Calculated properties

According to DD-PBE0 on HSE06 geometries, a complex of a C self-interstitial and substitutional Ge in cubic diamond (carbon) (charge +1, spin 1/2, about C1 symmetry, nucleus: C with 4 C at 1.50 to 1.56 Å, 2.28 Å from the atom with the most spin) has an isotropic ¹³C hyperfine coupling a of 30.5 MHz, an axial ¹³C hyperfine coupling b (A∥ = a + 2b) of 5.09 MHz and a net spin on the atom (in its Voronoi cell) of 0.038 electrons.